Calculated properties

[WC] triclinic Zn2HgMg3S6 in P1, Cm order with 40% unlike pairs (remark: doubtful: it includes the strain energy of another functional's geometry): energy measured from that of the Cm ordering with an unlike-pair fraction of 33% = 1.731 meV per atom